Crystal  Space group  System  Functional  Remark  Result  measured
monoclinic AgCsRbSb  P21/m  -  MACE-MPA-0 (machine-learned potential)  -  volume 40.9 Å³/atom  -
orthorhombic InNi2  Cmcm  -  DFT (PBEsol)  -  density of states within about 0.2 eV of the Fermi level 0.708 states/eV per atom  -
trigonal H6MgPbSr  P3m1  -  N12  -  bulk modulus 35 GPa  -
orthorhombic AgMg3Nb6  Amm2  -  DFT (PBEsol)  -  formation energy 0.13 eV/atom  -
orthorhombic CO2  Pbcn  -  HSE06+D3  -  lattice constant a 4.891 Å; lattice constant b 6.461 Å; lattice constant c 5.994 Å; density 1.543 g/cm³; mean distance to the nearest neighbour 1.162 Å  CO2 (solid, Pa-3): density 1.53 g/cm³
tetragonal CuInMn2S4  I-42m  -  MS-PBEl  -  electron effective mass 0.33 m_e  -
KCdInCl6  P312  -  DFT (PBEsol)  -  lowest optical phonon at the zone centre (negative if imaginary) 50.24 cm⁻¹; mean electronic relative permittivity 2.905; long-wavelength refractive index (mean over directions) 1.704; birefringence (extraordinary less ordinary index) -0.119  -
IrAgS4  P2/m  -  r2SCAN meta-GGA  -  volume 18.9 Å³/atom  -
rhombohedral Cl2F12KRb  R-3  ε_biax = +2% in the (11-20) plane  GLLB-SC  -  calculated smallest direct gap 5.271 eV  -
orthorhombic C5H10CdN4O4S2  P212121  at a pressure of 2 GPa  r2SCAN+D4  -  calculated smallest direct gap 4.371 eV  -
monoclinic Cd8S3SeTe4  C2  -  r2SCAN meta-GGA  -  hole mass (harmonic mean over directions) 0.270 m_e  -
monoclinic Al5As2P2Sb  C2  -  MACE-MPA-0 (machine-learned potential)  without LO-TO splitting  highest zone-center phonon 387 cm-1  -